Compound	Space group	System	Method	Remark	Result
CSi5Sn2	Cmm2	-0.75% uniaxial strain along [010]	GGA-PBEsol	-	V/N 20.1 Å³ per atom
GaNbSe4	P2/m	-	GGA-PBEsol	doubtful: it includes the strain energy of another functional's geometry	enthalpy of formation -0.51 eV atom⁻¹
SSeW	P-3m1	-	PET-OMat-S+D3(BJ) (machine-learned potential)	-	K0 60 GPa
CdS2Te2Zn3	Cmm2	-2% biaxial strain in the (010) plane	GGA-PBEsol	-	V/N 24.2 Å³ per atom
Cd5HgS2Se4	P3m1	-	PBE0@PBE	-	calculated band gap 1.69 eV
C7GeSi4	P-6	+0.75% shear strain between [11-20] and [1-100]	PBE+D3(BJ)	doubtful: the gap is so narrow that the bands may be inverted	effective mass of electrons 0.06 m_0
NiCo2SiGe	P3m1	-	revTPSS	-	electronic density of states near the Fermi level (within about 0.2 eV) 0.762 states/eV per atom
Ir3SeTe5	Cm	+0.8% biaxial strain in the (010) plane	LAK	-	V/N 24.8 Å³ per atom